Simulation summary

- PtSbAs in P21/c: GGA-PBEsol (remark: without LO-TO splitting) highest phonon wavenumber at q = 0 (without LO–TO splitting) 249 cm-1
- RuCuZn2(110) in Fm-3m, 8.3-Å-thick slab: GGA-PBEsol (remark: doubtful: the average over energy may be far from the value at the Fermi level itself, and can even change the other way) density of states within about 0.2 eV of the Fermi energy 0.527 states/eV per atom
- Ga5NPAs3(100) in Imm2, 7.6-Å-thick slab: optPBE-vdW valence band maximum below the vacuum level 5.0 eV
- Ti3Pt2PdZn2Al in Amm2: HISS theoretical band-gap energy 0.0 eV